Computed values

| Compound | System | Method | Remark | Result |
|---|---|---|---|---|
| clean (110) surface of RuAl | surface Ru atom (bonded to 6 Al and 4 Ru, and to Ti and I of the adsorbate; 0.1 Å above the adsorbate-free surface's top heavy atom; one of 2 alike) beside reacted TiI4 (split into I3Ti (on Al and Ru) and I (on Al and Ru)), at a coverage of 1.00/nm² | PBEsol ΔSCF on r2SCAN+rVV10 geometries | its lab check passed, but had no case like this; other products may be lower | core-level Ru 3d5/2 binding-energy shift (relative to the substrate's own line) 0.45 eV |
| clean ($\bar{1}$11)-oriented monoclinic ZrO$_{2}$ surface | Ru atom (bonded to 10 C) of intact adsorbed Ru(EtCp)2, at a coverage of 0.75/nm² | PBEsol ΔSCF on r2SCAN+rVV10 geometries | not checked against measurements; less sure for a transition metal in a compound | core-level Ru 3d5/2 binding-energy shift (relative to Ru bonded to 10 C in gaseous Ru(EtCp)2) 0.04 eV |
| α-cristobalite SiO$_{2}$(101) slab with single (Q3) silanols at a coverage of 4.9 nm⁻² | Ru atom (in C8H8O2Ru; bonded to 6 C, and to O of the surface) of the adsorbed product of the step Ru(chd)(CO)3 → Ru(chd)(CO)2* + CO (chd = 1,3-cyclohexadiene), at a coverage of 0.61/nm² | HSE06 ΔSCF on r2SCAN+rVV10 geometries | not checked against measurements; the product may have lower forms; less sure for a transition metal in a compound | core-level Ru 3d5/2 binding-energy shift (relative to Ru bonded to 7 C in gaseous Ru(chd)(CO)3) -0.93 eV |
| bare Ta(110) | Ru atom (in C8H10O2Ru; bonded to 6 C, and to Ta of the surface) of the adsorbed product of the step Ru(dmbd)(CO)3 → Ru(dmbd)(CO)2* + CO* (dmbd = 2,3-dimethylbutadiene), coverage 0.81 per nm² | r2SCAN ΔSCF on r2SCAN+rVV10 geometries | not checked against measurements; the product may have lower forms; less sure for a transition metal in a compound | core-level Ru 3d5/2 binding-energy shift (relative to Ru bonded to 7 C in gaseous Ru(dmbd)(CO)3, after adding the adsorbate-free surface's work function) -2.28 eV; initial-state part of the Ru 3d5/2 shift (relative to Ru bonded to 7 C in gaseous Ru(dmbd)(CO)3, after adding the adsorbate-free surface's work function) 0.35 eV; final-state (screening) part of the Ru 3d5/2 shift (relative to Ru bonded to 7 C in gaseous Ru(dmbd)(CO)3, after adding the adsorbate-free surface's work function) -2.63 eV |
| gaseous ruthenium tetroxide (RuO4) | Ru atom (bonded to 4 O), free molecule | RPBE ΔSCF on r2SCAN+rVV10 geometries | its lab check passed, but lacked some of these elements; functionals disagree widely; less sure for a transition metal in a compound | core-level Ru 3d5/2 binding-energy shift (relative to Ru bonded to 10 C in gaseous RuCp2) 9.22 eV |
| bare Mo(110) | Ru atom (in C5H5Ru; bonded to 5 C, and to 4 Mo of the surface) of the adsorbed product of the step RuCp2 → Ru(C5H5)* + C5H5*, coverage 0.89 per nm² | RPBE ΔSCF on r2SCAN+rVV10 geometries | not checked against measurements; the product may have lower forms; less sure for a transition metal in a compound | core-level Ru 3d5/2 binding-energy shift (relative to Ru bonded to 10 C in gaseous RuCp2, after adding the adsorbate-free surface's work function) -1.64 eV |
| uncovered (110) face of tungsten | Ru atom (in C8H10O2Ru; bonded to 6 C, and to W of the surface) of the adsorbed product of the step Ru(dmbd)(CO)3 → Ru(dmbd)(CO)2* + CO* (dmbd = 2,3-dimethylbutadiene), at a coverage of 0.88/nm² | PBEsol ΔSCF on r2SCAN+rVV10 geometries | not checked against measurements; the product may have lower forms; less sure for a transition metal in a compound | core-level Ru 3d5/2 binding-energy shift (relative to Ru bonded to 7 C in gaseous Ru(dmbd)(CO)3, after adding the adsorbate-free surface's work function) -2.42 eV |
| p(2×2) asymmetric-dimer reconstruction of clean Si(100) | Ru atom (bonded to 9 C, and to Si of the surface) of intact adsorbed RuCp2, at a coverage of 0.85/nm² | PBEsol ΔSCF on r2SCAN+rVV10 geometries | not checked against measurements; partly dissociated, with a bond stretched by over 18%; less sure for a transition metal in a compound | core-level Ru 3d5/2 binding-energy shift (relative to Ru bonded to 10 C in gaseous RuCp2) -0.09 eV |
| bare TiN(100) | Ru atom (bonded to 7 C) of intact adsorbed tricarbonyl(2,3-dimethylbutadiene)ruthenium, coverage 0.86 per nm² | RPBE ΔSCF on r2SCAN+rVV10 geometries | not checked against measurements; less sure for a transition metal in a compound | core-level Ru 3d5/2 binding-energy shift (relative to Ru bonded to 7 C in gaseous Ru(dmbd)(CO)3, after adding the adsorbate-free surface's work function) -3.30 eV |
| clean ($\bar{1}$11)-oriented monoclinic HfO$_{2}$ surface | Ru atom (bonded to 10 C) of intact adsorbed Ru(EtCp)2, at a coverage of 0.76/nm² | PBEsol ΔSCF on r2SCAN+rVV10 geometries | not checked against measurements; less sure for a transition metal in a compound | core-level Ru 3d5/2 binding-energy shift (relative to Ru bonded to 10 C in gaseous Ru(EtCp)2) 0.07 eV |
| uncovered (0001) face of ruthenium | Ru atom (bonded to 8 C, and to 3 Ru of the surface) of intact adsorbed RuCp2, at a coverage of 0.99/nm² | RPBE ΔSCF on r2SCAN+rVV10 geometries | not checked against measurements; partly dissociated, with a bond stretched by over 18%; at best metastable, as a reacted form is lower; less sure for a transition metal in a compound | core-level Ru 3d5/2 binding-energy shift (relative to Ru bonded to 10 C in gaseous RuCp2, after adding the adsorbate-free surface's work function) -0.84 eV |